DFT results

Formula	Symmetry	Case	Method	Remark	Result	lab value
lithium iron oxide (LiFe$_5$O$_8$)	#160	-	r²SCAN+U	-	total magnetic moment per atom 0.71 μB/atom	Li0.5Fe2.5O4 (alloy, spinel): saturation moment per atom 0.371 μB
YPd$_2$Sn intermetallic	#225	(111) face	r²SCAN	-	WF 4.49 eV	-
rhombohedral AgBiSe2	R-3m	-	r²SCAN+D4	-	total magnetic moment per atom 0.00 μB/atom	-
radium copper beryllium oxide (Ra$_3$CuBeO$_5$)	#11	-	r²SCAN	the magnetic order is undecided	maximum local moment m$_{max}$ 0.56 μB; magnetization 0.06 T; ferromagnetic stabilization energy relative to the lowest competing magnetic order 0.0 meV per magnetic atom	-